When the recoil ejection of Cl from the surface of initially bare α-Al2O3(0001), then modified (added HCl: 0.7 per nm²) (outermost Cl atom with 1 Cl-Al bond to the surface, 6.718 eV recoil along the outward surface normal, 1.37 nm² cell, 0 K, single trajectory) is calculated with r2SCAN molecular dynamics, the kinetic energy of the Cl along the normal (at 8.79 fs) is 5.75 eV, the kinetic energy of the Cl along the normal (at 19.29 fs) is 4.35 eV, the kinetic energy of the Cl along the normal (at 29.79 fs) is 3.37 eV, the kinetic energy of the Cl along the normal (at 41.79 fs) is 2.64 eV and the kinetic energy of the Cl along the normal (at 55.29 fs) is 2.14 eV.
We ran r2SCAN molecular dynamics on the recoil ejection of Cl from the surface of reconstruction of clean monoclinic HfO$_2$(001) in which 2 Cl were then put in place of O at 2.8 per nm² (1.06 nm² slab at 0 K, Cl launched at 7.568 eV along the outward normal from 2.26 Å below the top atom, 3 bonds to substrate Hf, single run) and found that its kinetic energy of the Cl along the normal (at 8.37 fs) is 7.21 eV, its kinetic energy of the Cl along the normal (at 17.2 fs) is 6.29 eV, its kinetic energy of the Cl along the normal (at 25.15 fs) is 5.28 eV, its kinetic energy of the Cl along the normal (at 35.73 fs) is 4.12 eV, its kinetic energy of the Cl along the normal (at 47.66 fs) is 3.24 eV and its kinetic energy of the Cl along the normal (at 58.66 fs) is 2.68 eV.